Calculated properties

1. Cs2CdTiSe4 in Fddd: HSE06 calculated least direct gap 3.10 eV